Calculated properties

* orthorhombic BaYPd2Al4 in Amm2: GGA-PBEsol electrical resistivity at 300 K 54.8 uOhm cm
* monoclinic YLu3B4 in Cm: r2SCAN+D3(BJ) volume 16.7 A^3/atom
* Ba6TiO8 in Fm-3m: PET-MAD-S 1.6+D3(BJ) (machine-learned potential) GH 43.26 GPa, Young's modulus (Voigt–Reuss–Hill average) 111.1 GPa, elastic constant C11 151.3 GPa, elastic constant C12 53.25 GPa, elastic constant C44 39.80 GPa, Poisson's ratio (Voigt–Reuss–Hill average) 0.284
* NiRhCo8 in P4/m: PBEsol+DMFT calculated band-gap energy 0.00 eV